[DFT (PBEsol)] HfTi₂SiO₈ (space group Pmmm), at 2.5 GPa: harmonic average of the effective mass of holes over crystal directions = 2.254 mₑ
[PBE+U+D3(BJ)-ATM] Ce₃ZrO₈ (space group P4/mmm) (remark: doubtful): harmonic average of the effective mass of holes over crystal directions = 1.466 mₑ
[DFT-LDA] Al8As7Sb (space group Pm), +1.2% uniaxial strain along [010]: harmonic average of the effective mass of holes over crystal directions = 0.280 mₑ
[RPBE] Sn₂HfZrO₆ (space group P4/mmm) (remark: doubtful): harmonic average of the effective mass of holes over crystal directions = 0.427 mₑ
[DFT (PBEsol)] Mg₃SnZr₂O₉ (space group Cmmm), at 12 GPa (remark: doubtful): harmonic average of the effective mass of holes over crystal directions = 1.423 mₑ
[DFT (PBEsol)] NbAsO5 (space group P4/nmm), on the lattice of NbPO5 (remark: doubtful): harmonic average of the effective mass of holes over crystal directions = 1.832 mₑ
[r2SCAN meta-GGA] Mg4S2SeTe (space group P3m1): harmonic average of the effective mass of holes over crystal directions = 0.513 mₑ
[DFT (PBEsol)] Ga₂AlAs₃ (space group P3m1), -2.25% biaxial strain in the (0001) plane: harmonic average of the effective mass of holes over crystal directions = 0.136 mₑ, E_strained − E_unstrained = 12.49 meV per atom, mean biaxial stress (tension positive) = -3.933 GPa
[r2SCAN+D3(BJ)] BrF₃ (space group Cmc2₁), +0.5% biaxial strain in the (001) plane: harmonic average of the effective mass of holes over crystal directions = 2.107 mₑ
[PBE+D3(BJ)] HfSSe (space group Pm): harmonic average of the effective mass of holes over crystal directions = 0.263 mₑ
[DFT (PBEsol)] SnGeSi₂O₈ (space group P1), +2.4% biaxial strain in the (001) plane, other dimensions held (remark: doubtful): harmonic average of the effective mass of holes over crystal directions = 3.040 mₑ
[DFT-LDA] AlB₃N₃As (space group Imm2), on the lattice of AlB3N3P: harmonic average of the effective mass of holes over crystal directions = 0.504 mₑ